Calculated properties

[r2SCAN meta-GGA] tetragonal Cu3Ag4F10 (space group I4/mmm, #139), (103) slab, top layer F, then Ag, F and CuF: WF = 5.72 eV
[r2SCAN meta-GGA] skutterudite Fe4EuP12, (211) slab, top layer Fe (out of EuFe2), then P: WF = 4.49 eV
[r2SCAN+rVV10] tetragonal SnMgCu2Te4 (space group I-4, #82), (110) slab, top layer half a plane of Te, then CuMg: WF = 5.27 eV
[r2SCAN meta-GGA] hexagonal PbPdYb (space group P-62m, #189), (11-20) slab, top layer 2 Pd (out of 3 Pd), then Yb: WF = 3.75 eV
[r2SCAN meta-GGA] monoclinic Ti2CoS4 (space group C2/m, #12), (001) slab, top layer S, then Ti: WF = 4.85 eV
[r2SCAN meta-GGA] TiN (titanium mononitride), (110) slab, top layer TiN, then TiN: WF = 2.98 eV; vs measured: TiN (Fm-3m): work function 3.74 eV
[r2SCAN+rVV10] Cu3O2(AsF6) (space group C2/m), (110) surface, ending in half a plane of F over O, 2 Cu, O, F and F: WF = 6.22 eV
[r2SCAN meta-GGA] monoclinic V4CaO8 (space group Cm, #8), (001) slab, top layer O, then V, O, O and Ca: WF = 4.68 eV